DFT-PBE predicts that ordered Co2In0.5Ga0.5 (space group P-6m2) has a density of states within about 0.2 eV of the Fermi level of 1.662 states/eV per atom, a spin polarisation near the Fermi level of -64.74 % and a largest spin moment on one atom of 1.351 μB.